Calculated properties

When GaPtDy (Pnma) is calculated with r²SCAN+SOC, the magnetization M is 1.61 μB/atom. When a (100)-oriented surface of Zn₅Ag₂Ni (I4/mmm) (4.0 Å thick) is calculated with GAM (remark: doubtful: it includes the strain energy of another functional's geometry), the surface formation energy is 1.00 J m-2. We ran SG4 on a (010)-oriented surface of GaScN₂ (Cm) (8.4 Å thick) and found that its IP is 4.07 eV. We ran N12 on Ga₃Sr₃Si₂SbO₁₄ (P321) (remark: doubtful: it includes the strain energy of another functional's geometry) and found that its formation energy is -2.52 eV/atom. We ran HSE06 hybrid DFT on a (100)-oriented surface of Ir₃Y (C2/m) (8.6 Å thick) (remark: doubtful: it includes the strain energy of another functional's geometry) and found that its surface formation energy is 2.13 J m-2. We ran r²SCAN+SOC on a (11-20)-oriented surface of MoW₄Nb (P3m1) (6.7 Å thick) and found that its work function φ is 4.79 eV. We ran r2SCAN meta-GGA on the (10-11) surface of Cr2InCl6 (P-31m) (12.7 Å film) and found that its density of states within about 0.2 eV of the Fermi energy is 0.200 states/eV per atom, its degree of spin polarisation around EF is 100 % and its largest atomic spin magnetic moment is 3.522 μ_B. When an iron-on-zinc substitution (Fe(Zn)) (next to 1 Se and 3 Te) in Zn₃MgSe₂Te₂ (P3m1) (site fraction 1/12) is calculated with DD-RSH-CAM, the calculated highest occupied to lowest unoccupied eigenvalue gap is 2.051 eV, the net spin magnetic moment per cell is 4 μ_B and the largest atomic spin magnetic moment is 3.711 μ_B. When Pb₂SSe (Fmmm) is calculated with PET-MAD-S 1.6 (machine-learned potential), the formation energy is -0.69 eV/atom. We ran r2SCAN meta-GGA on a neutral selenium vacancy (V(Se)) (next to 3 Mo) in a sheet of Mo₂NbSe₆ (27-atom simulation cell) (remark: doubtful: the moment doesn't fit the electron count, so bands are partly filled on this k-mesh) and found that its net spin magnetic moment per cell is 0.761 μ_B and its largest atomic spin magnetic moment is 0.148 μ_B. When the (001) surface of LaVO4 (I41/a) (14.8 Å film) is calculated with HSE06 hybrid DFT, the electron affinity (EA) is 3.20 eV. When In3Bi3Se3S5 (P1) is calculated with PET-OMAD-S (machine-learned potential), the formation energy is -0.40 eV/atom. We ran DFT (PBEsol) on a molybdenum-on-titanium substitution (Mo(Ti)) in InPt₉Ti₂ (P4/mmm) (site fraction 1/4) and found that its density of states within about 0.4 eV of the Fermi energy is 0.553 states/eV per atom, its degree of spin polarisation around EF is 5.15 %, its net spin magnetic moment per cell is 0.558 μ_B and its largest atomic spin magnetic moment is 0.368 μ_B. We ran DFT (PBEsol) on a (010)-oriented surface of VNbO₅ (P2₁/m) (9.2 Å thick) and found that its IP is 6.54 eV. When a cobalt-on-palladium substitution (Co(Pd)) in pyrite-type PdN₂ (site fraction 1/16) is calculated with MACE-MPA-0 (machine-learned potential), the ΔE_sub is 0.03 eV. When a neutral carbon vacancy (V(C)) (next to 3 Al and 3 Ti) in Ti₂Al₄C₅ (R-3m) (supercell size: 33 atoms, reference: pure elements) is calculated with DFT (PBEsol), the formation enthalpy is 0.40 eV. We ran r²SCAN+D3(BJ)+SOC on a neutral rhodium vacancy (V(Rh)) in Zn₂Rh₃MgO₈ (R-3m) (supercell size: 28 atoms, reference: pure elements) (remark: doubtful: it includes the strain energy of another functional's geometry) and found that its formation enthalpy is 4.17 eV. We ran r²SCAN+SOC on Sc₆Te₄S (C2/m) (remark: doubtful: the cell and its end members may not have kept one structure) and found that its mixing enthalpy with respect to C2/m Sc₆S₅ and C2/m Sc₆Te₅ is -5.714 meV atom⁻¹. We ran DFT (PBEsol) on the (100) surface of Au6AgIn2 (P42/mnm) (17.8 Å film) and found that its work function φ is 4.57 eV. We ran HISS on TiMnO4 (P2/c) (remark: not the ground state) and found that its calculated E_gap is 3.33 eV. We ran r²SCAN+SOC on a (10-10)-oriented surface of OsScGe (P-62m) (6.0 Å thick) and found that its calculated E_gap is 0.00 eV. When a (100)-oriented surface of WLiRbO₄ (I-4) (11.5 Å thick) is calculated with r²SCAN+D3(BJ), the electron affinity (EA) is 1.91 eV. We ran WC on a (100)-oriented surface of PtNb₄ (Fmmm) (6.9 Å thick) and found that its work function φ is 3.43 eV. We ran r²SCAN+D3(BJ) on a sheet of Pt₃VS₃Se₅ (Cm) (1-layer slab) and found that its magnetization M is 0.08 μB/atom. We ran HSE06 hybrid DFT on the (100) surface of Sc5SiTe4 (I4/m) (4.5 Å film) and found that its work function φ is 3.51 eV. When a gold-on-palladium substitution (Au(Pd)) (12-fold site) in InPd₅Ge (P4/mmm) (site fraction 1/20) is calculated with r²SCAN-L (remark: doubtful: it includes the strain energy of another functional's geometry), the ΔE_sub is 0.14 eV. We ran r²SCAN+SOC on RuNbN (P4/nmm) and found that its density of states within about 0.4 eV of the Fermi energy is 0.611 states/eV per atom. When a phosphorus-on-selenium substitution (P(Se)) (5-fold site) in Y₂CaSe₄ (P2/m) (site fraction 1/16) is calculated with r2SCAN meta-GGA, the net spin magnetic moment per cell is 1 μ_B. We ran DFT-LDA on a (0001)-oriented surface of AlCo₂Ge₂ (P-3m1) (9.4 Å thick) (remark: doubtful: it includes the strain energy of another functional's geometry) and found that its surface formation energy is 1.31 J m-2. When Ni₅PdPt₂ (R3m) is calculated with MACE-MPA-0 (machine-learned potential), the formation energy is 0.02 eV/atom. When an yttrium-on-antimony substitution (Y(Sb)) (site 1 of 2) in trigonal GeSb₄Te₇ (site fraction 1/12) is calculated with r²SCAN+rVV10, the a-axis length is 4.280 Å, the c is 24.10 Å, the avg. dopant–NN distance (6 neighbors) is 3.088 Å and the atomic volume change ΔΩ/Ω0 is 1.332 %. When ZnPt₅Ta₄ (P4/mmm) is calculated with DFT (PBEsol), the density of states within about 0.4 eV of the Fermi energy is 0.501 states/eV per atom.